r²SCAN+rVV10 run on aminated monoclinic HfO2(001), with 3.8 bridging NH2 and 3.8 bridging OH per nm², surface Hf atom (bonded to 5 O and N, and to N of the adsorbate; 1.2 Å below the adsorbate-free surface's top heavy atom) beside intact adsorbed N2H4, coverage 0.95 per nm² (remark: the surface is metastable, as it has a lower form) finished: shortest bond length Hf-O = 2.01 Å, longest bond length Hf-O = 2.24 Å, bond length Hf-N = 2.23 Å, bond length Hf-N (to the adsorbate) = 2.44 Å